When monoclinic C5Ta2Zr3 (C2/m, monoclinic) is calculated with HSE06, the density of states within about 0.2 eV of the Fermi level is 0.196 states/eV per atom.